First-principles data

Compound; Symmetry; Theory; Result
NaLi7Se4; P-43m, #215; WC; electron band mass 0.40 mₑ
AlGaP2; R3m, #160; PBEsol; bulk modulus B 86 GPa